Calculated properties

When the band of the O-H stretch of weakly hydrogen-bonded OH bonded to Si (one mode per cell) at the reacting site before the step O-MoOCl3* + H2S → O-MoOCl2(SH)* + HCl (earlier: MoOCl4 binds at O-H and loses Cl as HCl) on α-cristobalite SiO2(101) with 4.9 single silanols per nm² (1.6 nm² cell) is calculated with DFT-PBEsol, the mean bond distance of the stretching bonds is 0.974 Å.
When the band of the Si-H stretch of SiH bonded to three Si (2 modes per cell) beside the reacting site before the step SiH3Cl(g) → SiH3* + Cl* (at two bonded surface atoms (bare Si and bare Si)) on Si(110) surface with all other sites capped by H (1.3 nm² cell) is calculated with DFT-PBEsol, the mean bond distance of the stretching bonds is 1.509 Å.
We ran r2SCAN+rVV10 on the band of the antisymmetric N-H stretch of NH2 bonded to Hf (the lower in wavenumber of 2 such; one mode per cell) at the reacting site before the step N-HfCl(NH2)2* + NH3 → N-Hf(NH2)3* + HCl (earlier: HfCl4 binds at N-H and loses Cl as HCl, then NH3 replaces the grafted group's Cl with NH2, releasing HCl (twice)) on β-Si3N4(0001) functionalized with NH2 at 6.0/nm² and NH at 6.0/nm² (1.5 nm² cell) and found that its mean bond distance of the stretching bonds is 1.019 Å and its longitudinal Cartesian force constant between the bonded atoms is 39.7 eV/Å².
We ran rev-vdW-DF2 on the band of the Ga-O stretch of OH bonded to Ga (the lower in wavenumber of 2 such; one mode per cell) at the reacting site before the step O-H* + O-ZnEt* → (O)2Zn* + C2H6 (earlier: ZnEt2 binds at O-H and loses Et as C2H6) on amorphous InGaZnO4 with 6.9 OH per nm² (1.2 nm² cell) (remark: one small patch, and a learned potential made the glass) and found that its mean bond distance of the stretching bonds is 1.839 Å.